Calculations on ordered Hg0.25Mg0.75Se0.75Te0.25 (space group P3m1, trigonal) (+1.2% equibiaxial strain in (11-20)) with r2SCAN yield a strain energy per atom of 1.706 meV/atom and a mean in-plane normal stress in the tension-positive convention of 0.806 GPa.
With MACE-MPA-0 (machine-learned potential), we obtain for Hf3Sc5In (space group Imm2, orthorhombic) a shear sound speed (polycrystalline) of 2.383 km/s and a θ_D^el of 277.6 K.